{"compound": "4H-SiC (P63mc) with Tl on 2.78% of the C sites (1.3×10²¹ cm⁻³)", "system": "periodic array of neutral dopants, site beside 4 Si (hexagonal), at the undoped r2SCAN lattice, site symmetry 3m, no spin-orbit coupling", "method": "TASK on r²SCAN geometries", "remark": "not checked against measurements; another form is close in energy, and other methods may prefer it", "dopant scattering potential for holes (rms matrix element times cell volume, between states 0.79 Å⁻¹ apart and 0.27 eV from the band edge) [eV Å³]": 86}
{"compound": "tungsten solute at the Σ7 CSL symmetric tilt boundary (321)[-111] in fcc iridium", "system": "substituting on the most compressed Ir site, one solute atom per 0.83 nm²", "method": "r²SCAN", "remark": "this method missed its lab check", "segregation energy from a substitutional site in bulk Ir (negative if bound) [eV]": -0.01}
{"compound": "zircon-type hafnium orthosilicate", "system": "pair made of a missing O atom and substitutional Ti on the Hf site, charge +1, spin 1/2, about Cs symmetry, nucleus: O with 1 Si at 1.62 Å, 1 Ti at 2.02 Å and 1 Hf at 2.20 Å, 2.02 Å from the atom with the most spin", "method": "HSE06", "principal ¹⁷O hyperfine value (smallest in size) [MHz]": 2.96, "principal ¹⁷O hyperfine value (middle in size) [MHz]": 6.48, "principal ¹⁷O hyperfine value (largest in size) [MHz]": 8.79, "core-polarization part of the isotropic ¹⁷O hyperfine coupling [MHz]": 0.09}
{"compound": "the reaction CH3O* → HCHO* + H* on N-terminated ε-TaN(10-11)", "method": "r²SCAN+rVV10//rev-vdW-DF2", "remark": "not checked against measurements", "reaction energy (each species adsorbed separately) [eV]": -0.76}
{"compound": "amorphous Ga-Zn oxide (Ga:Zn = 1:2)", "system": "Ga atom (bonded to 4 O; 3.88 Å from the defect) at interstitial H (charge -1; as a hydroxyl; nearest metals Ga at 2.3 Å, Ga at 2.5 Å, Ga at 2.5 Å, Zn at 3.0 Å and Zn at 3.5 Å)", "method": "LAK on r²SCAN geometries", "remark": "such values missed their lab check; a learned potential made the glass; metals trap two of the electrons, and in HSE06 such forms are almost never as stable as charge +1", "quadrupole coupling C_Q of ⁷¹Ga [MHz]": 14.9}
{"compound": "glassy Ga2O3", "system": "Ga atom (bonded to 4 O; 3.24 Å from the defect) at an O vacancy holding one H (charge +1; as H on metal; the missing O was bonded to 3 Ga; nearest metals Ga at 1.9 Å, Ga at 2.2 Å, Ga at 2.2 Å, Ga at 3.2 Å and Ga at 3.4 Å)", "method": "LAK on r²SCAN geometries", "remark": "such values missed their lab check; a learned potential made the glass; the sign means little, as η is near 1", "quadrupole coupling C_Q of ⁷¹Ga [MHz]": -3.8}
{"compound": "In-Ga-Zn oxide (amorphous, 10:1:1 metal atomic ratio)", "system": "In atom (bonded to 6 O; 3.90 Å from the defect) at an O vacancy (charge 0; the missing O was bonded to 4 In; nearest metals In at 1.4 Å, In at 2.1 Å, In at 2.2 Å, In at 2.5 Å and In at 3.8 Å)", "method": "r²SCAN", "remark": "such values missed their lab check, which had only other elements; a learned potential made the glass; it may ionize in a larger cell", "quadrupole coupling C_Q of ¹¹⁵In [MHz]": -192, "field-gradient asymmetry η": 0.56}
{"compound": "amorphous indium silicon oxide (In:Si = 5:1 in atomic ratio) with interstitial hydrogen", "system": "155-atom sample no. 3", "method": "r²SCAN", "remark": "a learned potential made the glass; not checked against measurements; the RPA puts such levels lower in energy", "transition level below conduction band (+1/-1, between each charge's most stable site, counting only the hydride at -1) [eV]": -0.94, "transition level below conduction band (+1/-1, between each charge's most stable site) [eV]": -0.60}
{"compound": "amorphous Ga-Zn oxide (Ga:Zn = 5:1)", "system": "O atom (bonded to 2 Ga and 1 Zn; 2.87 Å from the defect) at an O vacancy holding one H (charge -1; as H on metal; the missing O was bonded to 3 Ga; nearest metals Ga at 1.8 Å, Ga at 1.8 Å, Ga at 1.9 Å, Zn at 3.6 Å and Ga at 3.6 Å)", "method": "r²SCAN", "remark": "not checked against measurements; a learned potential made the glass; metals trap two of the electrons; without the cell's charged background, about 0.2 eV higher per unit of positive charge; with the core hole its sign may differ", "initial-state O 1s binding-energy shift (relative to its element's mean in the defect-free film) [eV]": -0.38, "initial-state O 1s binding-energy shift (relative to the same atom without the defect) [eV]": -0.18}
{"compound": "elementary step *NiN → *Ni + *N on the Al-terminated (100) surface of NiAl", "method": "rev-vdW-DF2", "remark": "this method missed its lab check", "activation barrier from the adsorbed reactant [eV]": 0.16}
{"compound": "antipolar orthorhombic (Pbca) ZrO2 doped with 6.25 cat.% Ga, charge-compensated by oxygen vacancies on 1.56% of the O sites", "system": "clamped to the polar phase's (111) plane at -3% biaxial strain, in its own lowest orientation, one quasi-random Zr30Ga2O63 cell", "method": "LDA", "remark": "not checked against measurements", "shortest edge of the pseudocubic cell [Å]": 4.923, "middle edge of the pseudocubic cell [Å]": 4.989, "longest edge of the pseudocubic cell [Å]": 5.143}
{"compound": "amorphous ternary oxide containing indium and zinc in a mole ratio of 5 to 1", "system": "O atom (bonded to 2 In and 2 Zn at 2.03 to 2.25 Å) (the higher in coupling of 2 such), defect-free, quenched sample 5", "method": "r²SCAN", "remark": "such values missed their lab check; a learned potential made the glass", "quadrupole coupling C_Q of ¹⁷O [MHz]": 3.42, "field-gradient asymmetry η": 0.51}
{"compound": "ZrO2 with an amorphous structure", "system": "reaction Zr-O + H2S → Zr-SH + H-O of one molecule with one Zr-O bond, at one 2.18 Å bond picked as typical, with the attacked Zr bonded to 7 O, and the leaving O to 3 Zr at angles of 102° and 103° to the bond", "method": "r²SCAN+rVV10", "remark": "a learned potential made the glass; other bonds change too; the attacked bond doesn't fully break; a higher saddle may lie on the way", "zero-point correction to the transition-state energy (relative to the free gas and the empty glass) [eV]": 0.09}
{"compound": "α-aluminium oxide", "space_group": "No. 167", "system": "pair made of substitutional Si on the Al site and substitutional Ge on the Al site, charge -1, spin 1/2, about C3 symmetry, nucleus: O with 1 Si at 1.77 Å and 2 Al at 1.81 to 1.84 Å, 2.77 Å from the atom with the most spin, mean of 3 alike", "method": "r²SCAN on HSE06 geometries", "remark": "this charge is never the stable one; in a test radical the isotropic part was over 25% off the all-electron value", "isotropic ¹⁷O hyperfine coupling a [MHz]": -29.8, "axial ¹⁷O hyperfine coupling b (A∥ = a + 2b) [MHz]": -4.37}
{"compound": "Si(100)-(2×1):H surface (initially one H per dimer atom) with HCl added at a coverage of 5.1 nm⁻²", "system": "recoil ejection of SiH3 from the surface, kick along the outward normal to the group SiH3 as a whole, which has 1 Si-Si bond to the surface and whose Si lies 2.39 Å below the highest atom, 1.18 nm² cell at 0 K, one trajectory after a recoil of 4.047 eV", "method": "r²SCAN molecular dynamics", "magnetic moment within the SiH3's atomic spheres (at 195.81 fs) [μB]": 0.33, "magnetic moment within the SiH3's atomic spheres (at 241.3 fs) [μB]": 0.33, "magnetic moment within the SiH3's atomic spheres (at 280.9 fs) [μB]": 0.33}
{"compound": "InMe3 adsorbed on hydroxylated MgO(111), with 13.1 bridging OH per nm²", "system": "coverage 1.09 per nm², intact", "method": "rev-vdW-DF2//r²SCAN+rVV10", "remark": "not checked against measurements", "adsorption energy (negative if bound) [eV]": -0.93}
{"compound": "P diffusion along the Σ13 (31-40)[0001] symmetric tilt grain boundary in hcp Ru", "method": "r²SCAN", "remark": "this method missed its lab check", "segregation energy from its most stable site in bulk Ru (negative if bound) [eV]": -2.24}
{"compound": "InAlP2 (P-4m2) with C on 6.25% of the P sites (1.4×10²¹ cm⁻³)", "system": "ordered alloy, periodic array of neutral dopants, at the undoped r2SCAN lattice", "method": "r²SCAN", "remark": "not checked against measurements", "mean linear lattice strain if the cell were freed [%]": -0.952, "lattice strain along c if the cell were freed [%]": -0.644, "lattice strain perpendicular to c if the cell were freed [%]": -1.106, "linear lattice strain per dopant density [Å³]": -7.00, "theoretical change in the band gap from the dopants' lattice strain alone [eV]": -0.066}
{"compound": "Ti substituting for Ru at the metastable form of the coincidence interface of RuAl(110) with O-terminated α-quartz SiO2(0001)", "system": "substituting for Ru 0.7 Å from the interface plane, one solute atom per 1.26 nm², matched at 10:6 surface cells, rotated by 0°, SiO2 strained by 1.1% and -1%", "method": "r²SCAN", "remark": "not checked against measurements; an idealized interface, with no sites tried inside the SiO2; the partner has distorted; the clean interface may be only metastable; the host has moments that may be an artifact; the interface was relaxed in a higher electronic state", "segregation energy from a substitutional site in bulk RuAl (negative if bound) [eV]": -1.82}
{"compound": "amorphous ternary oxide containing indium and gallium in a mole ratio of 2 to 1", "system": "In atom (bonded to 7 O; to 6 O without the defect; 3.98 Å from the defect) at interstitial H (charge -1; as H on metal; nearest metals In at 1.8 Å, Ga at 2.5 Å, Ga at 2.8 Å, Ga at 2.9 Å and Ga at 3.0 Å)", "method": "LAK on r²SCAN geometries", "remark": "such values missed their lab check, which had only other elements; a learned potential made the glass; usually not the lowest form at this charge; includes a lasting rearrangement of the glass", "quadrupole coupling C_Q of ¹¹⁵In [MHz]": 223}
{"compound": "zinc and tin co-doped GaN, hexagonal BN-like polymorph with planarity enforced, 4.17% and 4.17% of cation sites respectively", "system": "stress-free, one quasi-random Ga44Zn2Sn2N48 cell", "method": "HSE06 on r²SCAN+rVV10 geometries", "remark": "not checked against measurements", "highest filled level relative to the wurtzite phase's (aligned at the anions) [eV]": 0.37, "lowest empty level relative to the wurtzite phase's (aligned at the anions) [eV]": 0.01}
{"compound": "bare TiN(100)", "system": "one impact of a neutral 25 eV Ar atom, incident along the normal, aimed at a point 0.1 Å from the highest atom, which is N, on a line that passes 0.10 Å from N at the top and 0.10 Å from Ti 2.2 Å below the top, slab at 0 K, at the moment of the greatest force on the projectile", "method": "r²SCAN+rVV10 on r²SCAN geometries", "remark": "not checked against measurements; one trajectory, not a mean", "potential energy (relative to the slab at rest and the projectile far away) [eV]": 9.75}
{"compound": "polar Pca2_1 ZrO2(001) slab between the Ti faces of two TiN(111) electrodes shorted together", "system": "8 cation planes thick, rock-salt TiN strained to fit the film, abrupt single-domain model, polarization counted from cubic fluorite, with 1/2 O added and 1/2 H added for each outermost cation at its top interface, polarized away from the top interface", "method": "PBEsol on r²SCAN+rVV10 geometries", "remark": "not checked against measurements; includes any change in the interface's reconstruction", "energy change from the stoichiometric interface (relative to O2 and H2 at 0 K, uncorrected) [eV per OH added]": -5.54}
{"compound": "Cp adsorbed on Cu(111)", "method": "rev-vdW-DF2", "net Bader charge on the adsorbate [e]": -0.28, "work function change on adsorption (one adsorbate per 0.9 nm²) [eV]": -0.74, "highest harmonic wavenumber of the adsorbate [cm-1]": 3120}
{"compound": "intermetallic Pd2Al3", "space_group": "No. 164", "system": "free-standing [0001] NW (diameter 0.63 nm), 10 atoms per repeat, as Al6Pd4, 300 K, current along the wire", "method": "PBEsol + non-self-consistent spin-orbit coupling on rescaled r²SCAN geometries", "remark": "not checked against measurements; gapped, so only thermal carriers conduct and the value is very unsure", "ballistic conductance [G₀]": 0.0300, "ballistic conductance per cross-sectional area [×10¹⁵ S/m²]": 0.0076, "ratio to the bulk's ballistic conductance per area": 0.0169, "ratio to the bulk's conductivity (at the same constant relaxation time)": 0.0067}
{"compound": "clean NiSi(010) (Pnma setting, b the shortest axis)", "system": "C atom (in C4H9S; bonded to 3 H and C) of reacted BuSH (split into C4H9S (on Si) and H (on Si)), coverage 0.89 per nm²", "method": "r²SCAN+rVV10", "remark": "the thin slab distorts; the surface is metastable, as it has a lower form; other products may be lower", "bond length C-H [Å]": 1.09, "bond length C-C [Å]": 1.52, "height above the adsorbate-free surface's top heavy atom [Å]": 4.5}
{"compound": "glassy InGaZnO4", "system": "O atom (bonded to 2 In and 2 Zn; 3.71 Å from the defect) at an O vacancy with one H 2.7 Å away (charge -1; as H on metal; the missing O was bonded to 1 In and 2 Zn; the metals nearest to the vacant site are Zn at 1.2 Å, Zn at 1.8 Å, In at 2.3 Å, Ga at 2.9 Å and Ga at 2.9 Å)", "method": "HSE06 on r²SCAN geometries", "remark": "such values missed their lab check; a learned potential made the glass; metals trap two of the electrons, and in HSE06 such forms are almost never as stable as charge +1", "quadrupole coupling C_Q of ¹⁷O [MHz]": -3.34}
{"compound": "interstitial H atom near the interface of Al2SiO5 with GaN(0001)", "system": "2.8 Å into the amorphous Al2SiO5 from interface 2, the N face, (000-1), of GaN against Al2SiO5, bonded to 1 O at charge +1, bonded to 1 Al at charge -1", "method": "HSE06", "remark": "one site in one model; a metastable level; this method missed its lab check; includes rebonding", "mass-weighted displacement ΔQ between the charge states (0/-1) [amu^½ Å]": 7.0}
{"compound": "amorphous SiO2 surface with 1.4 free OH/nm²", "system": "etch step (*O)3Si(OH) + HF(g) + HF(g) → (*O)2SiF(OH) + *OH + HF(g) (HF breaking the Si-O back bond, with a second HF as the proton's relay), at the Si that starts bonded to O at 1.62, O at 1.63, O at 1.65 and O at 1.66 Å, whose 1.66 Å bond breaks, 1.45 nm² cell", "method": "HSE06-D3(BJ)//r²SCAN+rVV10 with a ωB97M-V cluster correction", "remark": "not checked against measurements; one patch of a glass that a learned potential made; one site of one small amorphous model; the surface is metastable, as it has a lower form", "co-adsorption energy of both molecules before reaction (negative if bound) [eV]": -1.35}
{"compound": "H-covered GaN(000-1)", "system": "neutral Sc atom on Ga's site, H on three top atoms in four, 1.05 nm² cell", "method": "r²SCAN+rVV10", "remark": "this method missed its lab check", "segregation energy from the sixth atomic layer to the second atomic layer (negative if favourable) [eV]": 0.01, "segregation energy from the sixth atomic layer to the fourth atomic layer (negative if favourable) [eV]": -0.11}
{"compound": "MoSi2", "space_group": "I4/mmm", "system": "Si vacancy", "method": "RPBE + dilute-defect thermodynamics", "remark": "the same calculation in r2SCAN missed its lab check on diffusion in compounds; may not be converged with the cell's size", "effective (Arrhenius) formation energy at 300 °C (stoichiometric crystal) [eV]": 2.11, "effective (Arrhenius) formation energy at 300 °C (0.2 at.% excess Mo) [eV]": 0.50, "effective (Arrhenius) formation energy at 300 °C (0.2 at.% excess Si) [eV]": 3.17}
{"compound": "ligand-transfer intermediate in the gas-phase reaction NiCl2 + In(CH3)3 → Ni(CH3)Cl + In(CH3)2Cl", "system": "triplet, with both the old and the new bonds", "method": "PW6B95-D3(BJ)//ωB97X-D3(BJ)", "remark": "not checked against measurements", "enthalpy at 298 K relative to the separated reactants [kJ/mol]": -110.0}